First-principles data

Calculations on Ni$_{15}$O$_{16}$ in Cmmm, no. 65 with r²SCAN+U yield a net magnetic moment of 0.13 μB/atom. Calculations on thallium aluminum molybdate in P$\bar{3}$m1, no. 164 with DFT-r2SCAN yield a net magnetic moment of 0.00 μB/atom. With DFT-PBE, we obtain for B$_3$Ru$_2$ in P6$_3$/mmc, no. 194 a net magnetic moment of 0.00 μB/atom. With r²SCAN+rVV10, we obtain for LiS$_2$Sb in Cc, no. 9 a net magnetic moment of 0.00 μB/atom. With DFT-r2SCAN, we obtain for BiMgSbSr in Pnma, no. 62 a net magnetic moment of 0.00 μB/atom. Calculations on Ni$_2$ScSi$_2$ in I4/mmm, no. 139 with DFT-PBE yield a net magnetic moment of 0.00 μB/atom. With r²SCAN+rVV10, we obtain for AgHg$_2$InTe$_4$ in I$\bar{4}$2m, no. 121 a net magnetic moment of 0.00 μB/atom. With DFT-r2SCAN, we obtain for O$_6$ThZr$_2$ in P$\bar{3}$1m, no. 162 a net magnetic moment of 0.00 μB/atom. With r²SCAN+rVV10, we obtain for AsISe in C2, no. 5 a net magnetic moment of 0.00 μB/atom. With DFT-r2SCAN, we obtain for Bi$_3$Cd$_2$In$_4$ in R$\bar{3}$m, no. 166 a net magnetic moment of 0.00 μB/atom. Calculations on Sr(OH)$_2$·H$_2$O in Pm, no. 6 with r²SCAN+rVV10 yield a net magnetic moment of 0.00 μB/atom. With r²SCAN+rVV10, we obtain for Be$_2$LiN$_3$Sr$_2$ in Immm, no. 71 a net magnetic moment of 0.00 μB/atom. Calculations on Co$_4$CsO$_7$Sr in R3, no. 146 with r²SCAN+U yield a net magnetic moment of 0.08 μB/atom. Calculations on LiLa2MoO6 in P21/c with DFT-r2SCAN yield a net magnetic moment of 0.10 μB/atom. With DFT-r2SCAN, we obtain for K2PdP2 in Cmcm a net magnetic moment of 0.00 μB/atom. With DFT-PBE, we obtain for K$_2$O$_2$Zn in I4/mmm, no. 139 a net magnetic moment of 0.00 μB/atom. Calculations on magnesium tungstate in Imma, no. 74 with DFT-r2SCAN yield a net magnetic moment of 0.00 μB/atom. With DFT-PBE, we obtain for NiPtAl2 in Fm-3m a net magnetic moment of 0.00 μB/atom. With r²SCAN+U, we obtain for LiMnMo$_2$O$_{11}$Re in P3, no. 143 a net magnetic moment of 0.00 μB/atom. Calculations on Cs$_2$Ge$_4$Hg in Pmmn, no. 59 with r²SCAN+rVV10 yield a net magnetic moment of 0.00 μB/atom. With r²SCAN+rVV10, we obtain for CrO$_3$Ti in R$\bar{3}$, no. 148 a net magnetic moment of 0.00 μB/atom. With DFT-PBE, we obtain for KNaV2O6 in C2/c a net magnetic moment of 0.00 μB/atom. Calculations on NaGd3F10 in R3m with DFT-PBE yield a net magnetic moment of 1.50 μB/atom. Calculations on CuIn5Te8 in C2 with r²SCAN+rVV10 yield a net magnetic moment of 0.00 μB/atom.